First-principles data

transition-state theory with Eckart tunneling on ωB97M-V//ωB97X-D3(BJ) predicts that the gas-phase reaction HCl + Si(NH2)(OSiH3)3 → NH3 + SiCl(OSiH3)3 (second reactant: a molecular model of an amino group on oxide; surface modeled: silicon oxynitride) (remark: not checked against measurements; overstated, as the saddle lies below the reactants) has a log10 per-collision reaction probability (HPL, 100 °C) of -6.5, a log10 per-collision reaction probability (HPL, 200 °C) of -6.3, a log10 per-collision reaction probability (HPL, 300 °C) of -6.1 and a log10 per-collision reaction probability (HPL, 400 °C) of -6.0.

r2SCAN+rVV10 predicts that cerium-doped ZrO2 in the polar Pca2_1 phase, Ce on 12.5% of cation sites ((001) film at +2% biaxial strain, one quasi-random Zr28Ce4O64 cell, single domain, axis 1 the long one and 3 along the polarization as counted from fluorite) (remark: not checked against measurements) has an elastic stiffness C11 of 233 GPa, an elastic stiffness C22 of 347 GPa, an elastic stiffness C33 of 331 GPa, an elastic stiffness C23 of 112 GPa, an elastic stiffness C13 of 72 GPa and an elastic stiffness C12 of 74 GPa.

PBEsol ΔSCF on r2SCAN+rVV10 geometries predicts that an O atom (bonded to Ru, and to Ir of the surface; one of 3 alike) of intact adsorbed RuO4 on Ir(111) slab with a p(2×2) array of O adatoms in threefold fcc positions (¼ monolayer) (coverage 0.98 per nm²) (remark: not checked against measurements; a bond of the surface opens) has an O 1s binding energy plus the adsorbate-free surface's work function minus the 1s binding energy of O bonded to Ru in gaseous RuO4 of -3.71 eV.

r2SCAN gives an O atom (bonded to 1 Ga and 3 Zn; 2.78 Å from the defect) at an O vacancy (charge +2; the missing O was bonded to 1 Ga and 2 Zn; nearest metals Zn at 2.5 Å, Zn at 2.5 Å, Ga at 2.9 Å, Ga at 3.1 Å and Ga at 3.4 Å) in a-GaZnO (Ga:Zn = 1:2) (remark: such values missed their lab check; a learned potential made the glass; includes a lasting rearrangement of the glass) a C_Q(¹⁷O) of -2.75 MHz and an electric field gradient asymmetry parameter of 0.82.

r2SCAN+rVV10 gives the reaction O-H* + Ru(acac)2(CO)2 → O-Ru(acac)(CO)2* + Hacac (Ru(acac)2(CO)2 = bis(acetylacetonato)dicarbonylruthenium) at a full inhibitor layer of bis(dimethylamino)dimethylsilane (bound by SiMe2(NMe2)2 + H* → SiC4H12N* + C2H7N; 2.1 per nm²), less one molecule per cell, on a-SiO2 (4.1 OH/nm²) (1.45 nm² cell) (remark: one patch of a glass that a learned potential made; the reference layer relaxed to a lower form; the slab has a lower form) an atoms-in-molecules (AIM) charge of the reacting H atom at the transition state of 0.66 e and an atoms-in-molecules (AIM) charge of the reacting Ru atom at the transition state of 1.39 e.

r2SCAN predicts that germanium at the aluminum position in α-aluminum(III) oxide (in its lowest form at each charge) (remark: not checked against measurements) has a relaxation volume for q = -1, EF at the VBM of 12.4 Å^3, a defect relaxation volume in charge state -1 at EF = E_CBM of 4.4 Å^3, a sensitivity of the defect formation energy to biaxial tensile strain in the (001) plane, charge state -1, electron chemical potential at the VBM of -471 meV/% and a slope of defect formation energy vs. tensile strain, uniaxial stress along [100], charge -1, Fermi level at the valence band edge of -166 meV/%.

r2SCAN+rVV10 gives aluminum-doped HfO2, monoclinic P21/c polymorph, 12.5% cation-site substitution, 3.12% of O sites vacant as compensation (clamped to the polar phase's (001) plane at +2% biaxial strain, in its own lowest orientation, one quasi-random Hf28Al4O62 cell) (remark: not checked against measurements) a shortest pseudocubic lattice parameter of 5.040 Å, a second-longest pseudocubic lattice parameter of 5.073 Å and a pseudocubic long-axis length of 5.353 Å.

PBEsol + Boltzmann transport gives face-centered cubic Rh(100) with one adsorbed H atom in each surface cell (116 Å² surface cell) (remark: the same calculation in r2SCAN missed its lab check) a diffusivity of surface scattering, 1 - p (0 if perfectly specular) of 0.422, an excess resistivity × film thickness per surface, thick-film limit of 2.83 μΩ cm nm, a diffuse scattering cross-section per defect, σ_diff of 4.8 Å² and an increase in ρt over the clean surface, normalized to 1 defect per nm² of 0.32 μΩ cm nm.

PBEsol predicts that the band of the antisymmetric C-H stretch of CH3 bonded to N (the lower in wavenumber of 2 such; 2 modes per cell) at the reacting site after the step N-H* + Hf(NEtMe)4 → N-Hf(NEtMe)3* + HNEtMe on β-Si3N4(0001) with 6.0 NH2 and 6.0 NH per nm² (1.5 nm² cell) (remark: the product may have lower forms) has a d_avg of the bonds involved in the stretching mode of 1.113 Å.

harmonic transition-state theory on r2SCAN+rVV10//rev-vdW-DF2 predicts that Cl loss from MoO2Cl2* to form MoO2Cl* and Cl* on the Si-terminated (112) facet of tetragonal-phase MoSi2 already carrying 16.9 Si adatoms per nm² (1.24 nm² cell) (remark: the same calculation in rev-vdW-DF2 missed its lab check on clean surfaces' barriers; the surface itself rearranges; the layer rearranges into a lower form than its reference; the layer has a lower arrangement that the search missed; counts from the reactant's rearranged layer; may be too fast, as any rise to the separated fragments isn't counted) has a log10 of the forward rate constant in s⁻¹ at 200 °C of 9.4, a log10 of the forward rate constant in s⁻¹ at 300 °C of 9.9 and a log10 of the forward rate constant in s⁻¹ at 400 °C of 10.3.

rev-vdW-DF2 predicts that Ru(acac)(CO)2 adsorbed on Ru/Si-terminated CsCl-type RuSi(110) (acac: acetylacetonate) has a d_min(Ru–Si), adsorbate Ru to surface Si of 2.31 Å, a nearest-neighbour distance from adsorbate Ru to surface Ru of 2.75 Å, a d_min(C–Ru), adsorbate C to surface Ru of 2.04 Å, a longest C-C bond length in the adsorbate of 1.50 Å, a d_max(Ru-O) within the adsorbate of 2.11 Å and a d_max(C-O) within the adsorbate of 1.27 Å.

r2SCAN gives a two-dimensional GeS monolayer with the SnS-type lattice (at +4% strain along the armchair axis with the other axis held, relaxed from a polar start) (remark: not checked against measurements) an E_VBM − E_vac (top side) of -5.424 eV and a CBM vs. vacuum (top surface) of -3.292 eV.

r2SCAN+rVV10 predicts that the reaction BH3(g) → BH2* + H* (dissociative adsorption) at the two atoms of one dimer (bare Ge and bare Ge) on clean Si(001)-(2×1) surface (2.36 nm² cell) (remark: not checked against measurements) has a ΔE_ads before reaction (negative if bound) of -1.52 eV and an E(product) − E(separated reactants) of -1.54 eV.

r2SCAN-D4//ωB97X-D3(BJ) gives the gas-phase dissociation GaCl2(NHtBu) → GaCl(NHtBu) + Cl (remark: not checked against measurements) a bond cleavage energy at 0 K of 4.26 eV.

r2SCAN+rVV10 gives monoclinic (P21/c) HfO2 with Al on 6.25% of the cation sites and compensating vacancies on 1.56% of the O sites (clamped to the polar phase's (111) plane at -2% biaxial strain, in its own lowest orientation, one quasi-random Hf30Al2O63 cell) (remark: the monoclinic phase is strongly distorted) a mean BEC of Al of 3.30 e, a mean BEC of Hf of 5.11 e and a mean BEC of O of -2.54 e.

r2SCAN predicts that an O atom (bonded to 1 In, 1 Ga and 2 Zn; 3.96 Å from the defect) at an O vacancy holding one H (charge +1; as H on metal; the missing O was bonded to 2 In, 1 Ga and 1 Zn; nearest metals Ga at 1.8 Å, In at 2.2 Å, In at 2.6 Å, Zn at 3.6 Å and Zn at 3.7 Å) in amorphous InGaZnO4 of low density (5.53 g/cm³) (remark: not checked against measurements; a learned potential made the glass; includes a lasting rearrangement of the glass; without the cell's charged background, about 0.2 eV higher per unit of positive charge; with the core hole its sign may differ) has an O 1s binding energy shift without final-state effects, relative to the O average in the defect-free film of -0.56 eV and an O 1s binding energy shift in the initial-state approximation, relative to the same atom without the defect of 0.01 eV.